DFT results

With r²SCAN+rVV10 on rescaled rev-vdW-DF2 geometries, we obtain for near-surface H out-diffusion in Mo(111) (5 H adatoms per cell (9.7 per nm²), the least tightly bound one going from its lowest-energy absorbed state 2.15–4.3 Å deep to the lowest-energy one up to 2.15 Å deep, the rest staying on the surface) (remark: not checked against measurements) an energy barrier for the entire pathway, neglecting zero-point vibrational energy of 0.18 eV.

Calculations on inward diffusion of O at the N-terminated ε-TaN(10-11) surface (8 O adatoms per cell (9.5 per nm²), the least tightly bound one going from its lowest-energy absorbed state up to 2.15 Å deep to the lowest-energy one 2.15–4.3 Å deep, the rest staying on the surface) with BEEF-vdW on rescaled rev-vdW-DF2 geometries (remark: not checked against measurements; the layer reconstructs the surface, and other reconstructions may be lower; a whole plane shifted sideways, so it may depend on the slab's size; the saddle leads to a state with a displaced host atom) yield an energy barrier for the entire pathway, neglecting zero-point vibrational energy of 2.23 eV.

With rev-vdW-DF2, we obtain for outward diffusion of P at the Rh(111) surface (1.8 P atoms/nm², from its most stable site 2.15 to 4.3 Å deep to that on the surface) (remark: not checked against measurements; the saddle leads to a state with a displaced host atom) an energy barrier for the entire pathway, neglecting zero-point vibrational energy of 0.80 eV, a ΔE_ZPE (transition state minus initial state) of -0.04 eV and a frequency prefactor evaluated at 300 °C of 1e+13 s⁻¹.

With HSE06-D3(BJ)//r²SCAN+rVV10, we obtain for the reaction O-H* + Sn(iPr)(NMe2)3 → O-Sn(iPr)(NMe2)2* + HNMe2 (first ligand exchange) on α-cristobalite SiO2(101) with a single-silanol density of 4.9 nm⁻² (slab area 1.63 nm² per cell) (remark: r2SCAN+rVV10 missed its lab check on barriers; no saddle was found; other bonds change too; the barrier from the intact adsorbed state is unknown) an overall barrier for reaction and desorption, taken as the largest uphill energy difference from any earlier to any later state of 0.49 eV.

Calculations on the etch step *NH2 + *NH → *N + NH3(g) (NH3 forming from NH2 and a neighbouring NH; once the site has reacted with 3 HF) on clean ZrN(100) slab (1.36 nm^2 surface supercell) with rev-vdW-DF2//r²SCAN+rVV10 (remark: not checked against measurements; a better way to the gas may need less; a higher saddle may lie on the way; its electronic state is in doubt; the initial surface may have a lower form; the saddle covers only a later part of the step) yield an effective barrier including desorption, defined as the largest rise from any state to a later state of 1.49 eV.

Calculations on the etch step *RuOCl2 + *Cl → RuOCl3(g) (the Ru is an adatom, and takes Cl from the terrace) on Ru(10-10) with 1.1 Cl per nm² on its terrace (0.92 nm² cell) with rev-vdW-DF2//r²SCAN+rVV10 (remark: not checked against measurements; its electronic state is in doubt; r2SCAN+rVV10's magnetism here may be an artefact; the open-shell product is less sure) yield an effective barrier including desorption, defined as the largest rise from any state to a later state of 7.85 eV.

Calculations on outward diffusion of N at the Al-terminated RuAl(100) surface (the most weakly bound atom of an adsorbed layer of 5.6 N atoms/nm² (4 per cell), with the others left on the surface, from its most stable site 2.15 to 4.3 Å deep to that up to 2.15 Å deep) with r²SCAN+rVV10 on rescaled rev-vdW-DF2 geometries (remark: not checked against measurements) yield an energy barrier for the entire pathway, neglecting zero-point vibrational energy of 2.01 eV.

Calculations on the ligand transfer F* + SiF3Cl → Cl* + SiF4, which hands Cl to a top Zn atom (originally bonded to 4 F and 1 O) on fluorinated (10-10) facet of wurtzite-phase ZnO carrying 11.9 F per square nanometre (1.34 nm^2 surface supercell) with r²SCAN+rVV10 (remark: this method missed its lab check on barriers; a higher saddle may lie on the way; other bonds change too; the product has a lower form; the saddle covers only a later part of the step; the saddle may be that of another motion; the surface is metastable, as it has a lower form) yield an effective barrier including desorption, defined as the largest rise from any state to a later state of 1.08 eV.

With RPBE//r²SCAN+rVV10, we obtain for the ligand transfer F* + ZrCl4 → Cl* + ZrFCl3, which hands Cl to a top Li atom (originally bonded to 5 F) on (100) facet of LiF (1.18 nm^2 surface supercell) (remark: r2SCAN+rVV10 missed its lab check on barriers; a more strongly bound state lies off this path; no saddle was found) an effective barrier including desorption, defined as the largest rise from any state to a later state of 0.21 eV.

With BEEF-vdW on rescaled rev-vdW-DF2 geometries, we obtain for outward B diffusion at ZrSi2(021) (Si-terminated) (axes c < a < b, 1.6 B atoms/nm², from its most stable site 2.58 to 5.16 Å deep to that up to 2.58 Å deep) (remark: not checked against measurements; metastable, as a structure with a displaced host atom lies lower; the saddle leads to a state with a displaced host atom) an energy barrier for the entire pathway, neglecting zero-point vibrational energy of 0.67 eV.

Calculations on inward diffusion of H at the Al-terminated NiAl(100) surface (1.5 H atoms/nm², from its most stable site up to 2.15 Å deep to that 2.15 to 4.3 Å deep) with rev-vdW-DF2 (remark: not checked against measurements) yield an energy barrier for the entire pathway, neglecting zero-point vibrational energy of 0.42 eV, a ΔE_ZPE (transition state minus initial state) of -0.02 eV and a frequency prefactor evaluated at 300 °C of 9.2e+12 s⁻¹.

With HSE06-D3(BJ)//r²SCAN+rVV10, we obtain for the etch step (*Si)2(*SiF)Si• + SF4(g) → (*Si)2(*SiF)SiF + SF3(g) (the dangling bond taking F from SF4) on Si(100)-(2×1), with one F on each dimer atom (1.18 nm² cell) (remark: this method missed its lab check on barriers; a structure isn't fully relaxed; semilocal DFT tends to lower or remove radicals' barriers) an overall reaction barrier, taken as the greatest climb from any state to a later one on the energy profile including desorption of 0.32 eV.